KICl2 (potassium dichloroiodate) in P6_3/mmc, (11-20) face, slab thickness = 7.5 Å by DFT (PBEsol) → E_vac − E_VBM 5.73 eV
ordered Ga0.75Al0.25P0.5Sb0.5 in R3m, (11-20) face, slab thickness = 4.1 Å by DFT (r2SCAN) → E_vac − E_VBM 5.54 eV
In1 S3 Sb1 in C2/m, isolated sheet, 2 layers thick by r2SCAN+D3(BJ)-ATM → E_vac − E_VBM 6.00 eV
CdClI in P21/m, sheet, 1 layer by PBEsol+D3 → E_vac − E_VBM 6.46 eV
ordered Ga0.8Al0.2As in I-4, (1 0 0) face, slab thickness = 9.0 Å by DFT (r2SCAN) → E_vac − E_VBM 5.05 eV
CsGaBr4 in Pnma, (100) surface, 12.2 Å film by AM05 → E_vac − E_VBM 6.56 eV
Pt1 S6 Sn2 in C2/m, isolated sheet, 2 layers thick by r2SCAN+D3(BJ) → E_vac − E_VBM 6.59 eV
Ag1 S1 Se2 Sr1 Y1 in Cmcm, (1 1 0) face, slab thickness = 3.9 Å by DFT (r2SCAN) → E_vac − E_VBM 4.94 eV
Fr2 Se1, thin (110)-oriented layer, approximately 15 Å thick, with Cs on the outermost Fr sites by DFT (PBEsol) → E_vac − E_VBM 3.16 eV
KYTe2 in R-3m, (10-10) surface, 5.1 Å film by DFT (LDA) → E_vac − E_VBM 4.16 eV
ordered In0.875Ga0.125Se in Cm, isolated sheet, 2 layers thick by HSE06+D3(BJ) (remark: doubtful) → E_vac − E_VBM 6.03 eV
Bi2 Mg2 Sr1 in C2/m, (1 1 0) face, slab thickness = 9.0 Å by r2SCAN+D4 → E_vac − E_VBM 4.55 eV
ordered BaSe0.5Te0.5 in P4/mmm, (1 1 0) face, slab thickness = 16.9 Å by TASK → E_vac − E_VBM 4.41 eV
ordered Mg0.2Hg0.4Zn0.4Se in I-4m2, (1 0 0) face, slab thickness = 8.3 Å by hybrid DFT (HSE06) → E_vac − E_VBM 6.07 eV
ordered Si0.5Ge0.5 in Cm, (0 1 0) face, 7.9 Å thick hydrogen-passivated film by DFT (LDA) → E_vac − E_VBM 4.56 eV
CdI2, sheet by r2SCAN+D4 → E_vac − E_VBM 6.70 eV
Ca3 In1 N3 in Cmcm, (0 0 1) face, slab thickness = 10.0 Å by DFT (r2SCAN) → E_vac − E_VBM 3.61 eV
ordered Sc0.75In0.25N in Pmmn, (1 0 0) face, slab thickness = 8.0 Å by hybrid DFT (HSE06) → E_vac − E_VBM 3.95 eV
Ac1 Na1 Te2, thin (11-20)-oriented layer, ≈9-Å-thick layer, film plane {110} in the underlying cubic frame, outermost Ac exchanged for Bi by DFT (PBEsol) → E_vac − E_VBM 5.06 eV
Ag1 Ba1 F1 Se1 in P4/nmm, (1 0 0) face, slab thickness = 6.5 Å by hybrid DFT (HSE06) → E_vac − E_VBM 4.01 eV
Ga5As4Sb in I-4, (100) surface, 13.6 Å film by hybrid DFT (HSE06) → E_vac − E_VBM 4.95 eV
Re1 S4 Zr1 in C2/m, isolated sheet, 2 layers thick by DFT (r2SCAN) → E_vac − E_VBM 5.92 eV
Pt1 Te1 in P4_2/mmc, (1 0 1) face, slab thickness = 13.6 Å by hybrid DFT (HSE06) → E_vac − E_VBM 5.19 eV
ordered Cs0.5Rb0.5InO in Cm, (0 1 0) face, slab thickness = 5.3 Å by hybrid DFT (HSE06) (remark: doubtful: the cells may differ in a second way, such as a distortion that only some of them made, so their differences needn't come from the stated change) → E_vac − E_VBM 3.04 eV
Bi1 Br1 Mn1 S2 in C2/m, (1 0 0) face, slab thickness = 12.5 Å by r2SCAN+rVV10 (remark: not the ground state) → E_vac − E_VBM 4.49 eV
ordered Ge0.25Si0.75 in I-42d, (1 1 0) face, 15.5 Å thick hydrogen-passivated film by HSEsol+SOC → E_vac − E_VBM 4.88 eV
Bi1 S2 Sb3 Te4 in Pm, isolated sheet, 2 layers thick by rev-vdW-DF2 (remark: doubtful) → E_vac − E_VBM 5.02 eV
Cd5S2Te3 in Imm2, (100) surface, 8.8 Å film by HISS → E_vac − E_VBM 6.37 eV
ordered Hg0.2Zn0.8S0.6Se0.4 in Imm2, (1 0 0) face, slab thickness = 3.9 Å by HISS → E_vac − E_VBM 6.65 eV
SrV3O8 in C2/m, (110) surface, 4.7 Å film by DFT (LDA) → E_vac − E_VBM 5.75 eV
C3 Hf1 Si2 in Imm2, (1 0 0) face, slab thickness = 4.8 Å by DFT (r2SCAN) → E_vac − E_VBM 4.32 eV
Ni1 Rb2 S2, thin (010)-oriented layer, ~11 Å thick, indexed on the ordered crystal's axes, outermost S replaced by Se by DFT (r2SCAN) → E_vac − E_VBM 3.67 eV